First-principles data

## 2D heterostructure HfS2/ZrS2
r²SCAN+rVV10 with HSE06 band edges results
conduction band discontinuity ΔEc (positive if higher in HfS2): 0.135 eV

## Cs2GeF6(111) (Fm-3m) covered by HfB2(0001) (P6/mmm)
r²SCAN+rVV10 with HSE06 band edges results
remark: this method failed a lab check: a barrier's change between two metals on one substrate
barrier height ΦBn: 0.982 eV
barrier height ΦBp: 7.81 eV

## Fm-3m Cu(111) on P21/m PbTi3O7(001)
r²SCAN+rVV10 results
closest atomic contact across the interface: 1.99 Å
interfacial dipole shift: 0.130 eV

## 2D heterostructure MoSTe/BiOI
HSE06 with r²SCAN's spin-orbit shift results
remark: unreliable, as it has next to no gap
theoretical bandgap of BiOI: 2.01 eV
theoretical bandgap of MoSTe: 1.49 eV

## HfTa3Si2 [Fmm2, #42]
DFT (r2SCAN) results
magnetic moment: 0.0 μB per atom

## F-43m InAs(110) on P2/c ScNbO4(110)
r²SCAN+rVV10 with HSE06 band edges results
valence band discontinuity ΔEv (positive if higher in InAs): 3.45 eV
conduction band discontinuity ΔEc (positive if higher in InAs): -1.40 eV

## SiO2(100) (P4_12_12) on Cu2ZnSiTe4(110) (I-42m)
r²SCAN+rVV10 with HSE06 band edges results
valence band discontinuity ΔEv (positive if higher in SiO2): -4.67 eV
conduction band discontinuity ΔEc (positive if higher in SiO2): 2.01 eV

## Pm-3m ScAl3(100) on Fm-3m NdSb(100)
r²SCAN+rVV10 results
ideal work of separation (W_sep): 1.38 J m⁻²
closest atomic contact across the interface: 2.85 Å
work function difference (ScAl3 minus NdSb): 0.423 eV